Calculated properties

compound  space group  case  theory  remark  result
CuIn  P4/mmm, No. 123  -  r2SCAN meta-GGA  -  DOS near EF (about ±0.4 eV) 0.324 states/eV per atom
CsRb2Ag3BiSb  R3m, No. 160  -  PBEsol+D3  -  formation energy per atom -0.27 eV atom⁻¹
YSc2Hf3N6  C2/m, No. 12  neutral hafnium vacancy (VHf) (site 2 of 2), 36-atom supercell, elemental reference states  DFT (PBEsol)  doubtful  E_form 4.24 eV
W  Pm-3n, No. 223  substitutional silver atom (AgW) (14-fold site), Ag doping level: 3.12%  OFR2  -  DOS near EF (about ±0.4 eV) 0.466 states/eV per atom
MgCd2SSe2  P3m1  -  HISS+SOC  -  calculated Eg 1.35 eV
ordered In0.2Ga0.6Al0.2Sb  P1, No. 1  neutral antimony vacancy (VSb) (next to 2 Ga and 2 In), 30-atom supercell, elemental reference states  DFT-LDA  doubtful: it includes the strain energy of another functional's geometry  E_form 2.43 eV
YInV2O8  I-4m2  -  DFT (PBEsol)  -  formation energy per atom -2.55 eV atom⁻¹
V7Al  R-3m  Zn substituting for Al, 1 in 4  HSE06 hybrid DFT  doubtful: it includes the strain energy of another functional's geometry  substitution energy 0.84 eV